According to r2SCAN+U shifted to the HSE06 gap, Zn2Co3O8 in P-1, no. 2 has a refractive index at 589 nm (at 8° from b) of 2.88, a refractive index at 589 nm (at 19° from a) of 3.18 and a refractive index at 589 nm (at 38° from c) of 3.57.
At the DFT-r2SCAN level, Zr6RhP2 in P-62m, no. 189 shows a volume of 19.1 Å³/atom.
According to DFT-r2SCAN, BaPtF6 in R-3 has a volume of 14.2 Å³/atom.
According to r2SCAN+rVV10, Cd(SH)2 in P-1, no. 2 has an electron mass (at 13° from [1−1−1]) of 0.26 m_e, an electron mass (at 29° from the normal to the bc plane) of 0.28 m_e and an electron mass (at 21° from [01−1]) of 0.42 m_e.
At the r2SCAN+U level, Sr2NiTeO6 in P2_1/c, no. 14 shows a mean electron mass of 0.43 m_e.
According to DFT-r2SCAN, Cu6AgSn in P-6m2, no. 187 has an absorption of a small sphere in water (400 to 700 nm) of 21 μm²/μm³ and an absorption of a small sphere in water (700 to 1350 nm) of 2.1 μm²/μm³.
According to r2SCAN+rVV10, GeNF in Cmc21 has a nearest neighbours (Ge–F) of 1.73 Å and a nearest neighbours (Ge–N) of 1.81 Å.
According to DFT-r2SCAN, KSc(SeO3)2 in P6_3mc, no. 186 has a hole mass (in the ab plane) of 4.2 m_e and a hole mass (along c) of 1.8 m_e.
At the DFT-r2SCAN level, Li8SbS6 in R-3, no. 148 shows a mean Bader basin volume (Li) of 3.6 Å³, a mean Bader basin volume (Sb) of 17.3 Å³ and a mean Bader basin volume (S) of 34.5 Å³.
According to r2SCAN+U, NiTi4(PO4)6 in R-3, no. 148 has a shear modulus of 60.1 GPa, a Young's modulus of 154 GPa, a Poisson ratio of 0.28, a density of 3.13 g/cm³, a hydrostatic bulk modulus of 114 GPa and a universal anisotropy index of 0.32.
At the DFT-HSE06 level, Sc(SeO3)(OH) in P-1, no. 2 shows a computed least direct gap of 5.69 eV and a computed band gap with spin-orbit coupling of 5.69 eV.
At the r2SCAN+rVV10 level, C6H4KNO3 in P2_1/c, no. 14 shows an energy of formation of -0.35 eV/atom.